{"compound": "CuAl₂", "space_group": "No. 140", "system": "Clᵢ, in 1 bar HCl + 1 bar H₂, provided no compound precipitates", "method": "PBEsol on rescaled r2SCAN geometries", "remark": "not checked against measurements", "log10 of the solubility in Cl atoms per host atom (100 °C)": -33.9, "log10 of the solubility in Cl atoms per host atom (400 °C)": -21.2, "log10 of the solubility in Cl atoms per host atom (800 °C)": -15.2}
{"compound": "TiSi₂", "space_group": "No. 70", "system": "Clᵢ, Cl_Si plus the kicked-out Si atom, p_Cl₂ = 1 bar, competing compounds not considered", "method": "r2SCAN+rVV10 on rescaled r2SCAN geometries", "remark": "not checked against measurements", "log10 of the solubility in Cl atoms per host atom (100 °C)": -49.1, "log10 of the solubility in Cl atoms per host atom (400 °C)": -29.3, "log10 of the solubility in Cl atoms per host atom (800 °C)": -20.0}
{"compound": "ScAl", "space_group": "No. 221", "system": "Clᵢ, in 1 bar HCl + 1 bar H₂, provided no compound precipitates", "method": "RPBE on rescaled r2SCAN geometries", "remark": "not checked against measurements", "log10 of the solubility in Cl atoms per host atom (100 °C)": -34.6, "log10 of the solubility in Cl atoms per host atom (400 °C)": -21.4, "log10 of the solubility in Cl atoms per host atom (800 °C)": -15.2}
{"compound": "Pd", "space_group": "Fm-3m", "system": "Cl trapped at a vacancy, vacancies in equilibrium, under 1 bar each of HCl and H2, if no compound forms", "method": "r2SCAN", "remark": "not checked against measurements; run without spin, though r2SCAN would give the crystal moments", "log10 of the solubility in Cl atoms per host atom (100 °C)": -32.8, "log10 of the solubility in Cl atoms per host atom (400 °C)": -19.6, "log10 of the solubility in Cl atoms per host atom (800 °C)": -13.4}
{"compound": "Ta", "space_group": "Im-3m", "system": "interstitial Cl, under 1 bar each of HCl and H2, if no compound forms", "method": "PBEsol on rescaled r2SCAN geometries", "remark": "not checked against measurements", "log10 of the solubility in Cl atoms per host atom (100 °C)": -39.4, "log10 of the solubility in Cl atoms per host atom (400 °C)": -24.0, "log10 of the solubility in Cl atoms per host atom (800 °C)": -16.8}
{"compound": "CoAl", "space_group": "No. 221", "system": "Clᵢ, in 1 bar HCl + 1 bar H₂, provided no compound precipitates", "method": "PBEsol on rescaled r2SCAN geometries", "remark": "not checked against measurements; run without spin, though r2SCAN would give the crystal moments; the small cell strains the interstitial, raising its energy", "log10 of the solubility in Cl atoms per host atom (100 °C)": -108.4, "log10 of the solubility in Cl atoms per host atom (400 °C)": -62.2, "log10 of the solubility in Cl atoms per host atom (800 °C)": -40.7}
{"compound": "RhAl", "space_group": "Pm-3m", "system": "interstitial Cl, under 1 bar each of HCl and H2, if no compound forms", "method": "PBEsol on rescaled r2SCAN geometries", "remark": "not checked against measurements; the small cell strains the interstitial, raising its energy", "log10 of the solubility in Cl atoms per host atom (100 °C)": -107.8, "log10 of the solubility in Cl atoms per host atom (400 °C)": -61.8, "log10 of the solubility in Cl atoms per host atom (800 °C)": -40.4}
{"compound": "TiAl₃", "space_group": "No. 139", "system": "Clᵢ, in 1 bar HCl + 1 bar H₂, provided no compound precipitates", "method": "r2SCAN+rVV10 on rescaled r2SCAN geometries", "remark": "not checked against measurements", "log10 of the solubility in Cl atoms per host atom (100 °C)": -66.3, "log10 of the solubility in Cl atoms per host atom (400 °C)": -39.1, "log10 of the solubility in Cl atoms per host atom (800 °C)": -26.4}
{"compound": "AuAl₂", "space_group": "No. 225", "system": "Clᵢ, P_Cl₂ = 1 bar, solid solution only, compounds not considered", "method": "r2SCAN", "remark": "not checked against measurements", "log10 of the solubility in Cl atoms per host atom (100 °C)": -33.9, "log10 of the solubility in Cl atoms per host atom (400 °C)": -20.2, "log10 of the solubility in Cl atoms per host atom (800 °C)": -13.8}
{"compound": "Mo", "space_group": "No. 229", "system": "Clᵢ, P_Cl₂ = 1 bar, solid solution only, compounds not considered", "method": "RPBE on rescaled r2SCAN geometries", "remark": "not checked against measurements", "log10 of the solubility in Cl atoms per host atom (100 °C)": -89.7, "log10 of the solubility in Cl atoms per host atom (400 °C)": -51.6, "log10 of the solubility in Cl atoms per host atom (800 °C)": -33.9}
{"compound": "W", "space_group": "No. 229", "system": "Clᵢ, P_Cl₂ = 1 bar, solid solution only, compounds not considered", "method": "PBEsol on rescaled r2SCAN geometries", "remark": "not checked against measurements", "log10 of the solubility in Cl atoms per host atom (100 °C)": -110.2, "log10 of the solubility in Cl atoms per host atom (400 °C)": -63.1, "log10 of the solubility in Cl atoms per host atom (800 °C)": -41.2}
{"compound": "PtAl₂", "space_group": "No. 225", "system": "Clᵢ, P_Cl₂ = 1 bar, solid solution only, compounds not considered", "method": "r2SCAN", "remark": "not checked against measurements; a lower, broken-up form of the interstitial isn't counted", "log10 of the solubility in Cl atoms per host atom (100 °C)": -35.1, "log10 of the solubility in Cl atoms per host atom (400 °C)": -20.6, "log10 of the solubility in Cl atoms per host atom (800 °C)": -13.8}
{"compound": "TiN", "space_group": "Fm-3m", "system": "interstitial Cl, Cl takes a site of N and pushes that atom out, under 1 bar each of HCl and H2, if no compound forms", "method": "r2SCAN+rVV10 on rescaled r2SCAN geometries", "remark": "not checked against measurements; the small cell strains the interstitial, raising its energy", "log10 of the solubility in Cl atoms per host atom (100 °C)": -131.2, "log10 of the solubility in Cl atoms per host atom (400 °C)": -74.7, "log10 of the solubility in Cl atoms per host atom (800 °C)": -48.4}
{"compound": "Pt", "space_group": "No. 225", "system": "Clᵢ, in 1 bar HCl + 1 bar H₂, provided no compound precipitates", "method": "r2SCAN+rVV10 on rescaled r2SCAN geometries", "remark": "not checked against measurements; run without spin, though r2SCAN would give the crystal moments; the small cell strains the interstitial, raising its energy", "log10 of the solubility in Cl atoms per host atom (100 °C)": -89.5, "log10 of the solubility in Cl atoms per host atom (400 °C)": -52.0, "log10 of the solubility in Cl atoms per host atom (800 °C)": -34.5}
{"compound": "Rh", "space_group": "Fm-3m", "system": "interstitial Cl, under 1 bar of Cl2, if no compound forms", "method": "r2SCAN", "remark": "not checked against measurements; the small cell strains the interstitial, raising its energy", "log10 of the solubility in Cl atoms per host atom (100 °C)": -76.9, "log10 of the solubility in Cl atoms per host atom (400 °C)": -44.9, "log10 of the solubility in Cl atoms per host atom (800 °C)": -30.0}
{"compound": "Ru", "space_group": "No. 194", "system": "bound vacancy–chlorine pair, vacancies in thermal equilibrium, HCl and H₂ partial pressures of 1 bar each, neglecting compound formation", "method": "r2SCAN", "remark": "not checked against measurements", "log10 of the solubility in Cl atoms per host atom (100 °C)": -66.9, "log10 of the solubility in Cl atoms per host atom (400 °C)": -39.1, "log10 of the solubility in Cl atoms per host atom (800 °C)": -26.1}